We ran HSE06 hybrid DFT on Sr2BiI (strontium bismuth iodide) (R-3m) and found that its K_0 is 21 GPa.
When the Sc-Fe-Pd compound Sc5FePd4 (P4/mmm) is calculated with SevenNet-l3i5 (machine-learned potential), the K_0 is 116 GPa.
We ran r2SCAN meta-GGA on CoGe2 (P42/mnm) and found that its K_0 is 120 GPa.
We ran DFT (PBEsol) on chalcopyrite cadmium silicon arsenide (I-42d) and found that its K_0 is 67 GPa.
When the Mo-Ru-Rh-Al compound MoRu2RhAl2 (P4mm) is calculated with PET-OMat-S (machine-learned potential), the K_0 is 216 GPa.
When HfTiS2Se2 (P2/m) (lattice fixed to that of HfZrS2Se2) is calculated with r2SCAN+D3(BJ), the K_0 is 25 GPa.
We ran DFT (PBEsol) on the Mg-Y-Cu compound MgYCu4 (F-43m) and found that its K_0 is 104 GPa.
When CaCo2O3 (calcium cobalt oxide) (Cmmm) is calculated with MACE-MPA-0 (machine-learned potential) (remark: doubtful: the cell is unstable against strain in DFT), the K_0 is 72 GPa.
When the Ni-Al compound Ni2Al3 (P-3m1) (lattice fixed to that of Rh2Al3) is calculated with HSE06 hybrid DFT, the K_0 is 82 GPa.
We ran DFT (PBEsol) on delta-NbNi3 and found that its K_0 is 235 GPa.
When the Mo-Ru-Al compound MoRuAl (P-6m2) is calculated with MACE-MPA-0 (machine-learned potential), the K_0 is 259 GPa.
When Al2SbBi (R-3m) is calculated with DFT (PBEsol), the K_0 is 62 GPa.